{"compound": "a-InGaZnO4 cooled at a rate of 270 × 10¹² K/s", "system": "Ga atom (bonded to 5 O at 1.92 to 2.04 Å), pristine, quenched model 7", "method": "LAK on r²SCAN geometries", "remark": "such values missed their lab check; a learned potential made the glass", "nuclear quadrupole coupling constant C_Q of ⁷¹Ga [MHz]": 16.1}
{"compound": "a-SiO2 slab with 4.1 surface OH per nm²", "system": "reaction [C4H10O2Si]H* + Ru(EtCp)2 → [C4H10O2Si]Ru(EtCp)* + EtCpH (Ru(EtCp)2 = bis(ethylcyclopentadienyl)ruthenium) at a full inhibitor layer of butyltrihydroxysilane (bound by Si(nBu)(OH)3 + H* → SiC4H11O2* + H2O; 2.8 per nm²), 1.45 nm² periodic slab model", "method": "optB88-vdW//r²SCAN+rVV10", "remark": "not checked against measurements; one patch of a glass that a learned potential made; the slab has a lower form", "energy of the transition state with respect to the separated reactants [eV]": 0.66, "reaction barrier from the adsorbed state [eV]": 1.87, "energy of the adsorbed products relative to the separated reactants [eV]": -0.22, "overall energy change of reaction from isolated reactants to isolated products [eV]": 1.51}